When magnesium cadmium beryllium telluride (MgCd2BeTe4) (space group I-4) is calculated with HSE06, the calculated least direct gap is 2.48 eV.
When CaLaAlSiN4 (space group Pca2_1) is calculated with HSE06, the calculated least direct gap is 3.66 eV, the calculated band gap with spin-orbit coupling is 3.65 eV, the density is 4.60 g/cm³ and the energy above competing phases is 96 meV/atom.
In the lab, Zn2SnO4 (spinel, Fd-3m) shows a density of 6.393 g/cm³ (X-ray density). We ran HSE06 on Zn2SnO4 (zinc orthostannate) (space group P4_122) and found that its calculated least direct gap is 3.28 eV, its calculated band gap with spin-orbit coupling is 3.28 eV, its density is 6.40 g/cm³ and its energy above competing phases is 8 meV/atom.
When lithium zinc gallium oxide (LiZn2GaO4) (space group Pmn2_1) is calculated with HSE06, the calculated least direct gap is 3.73 eV.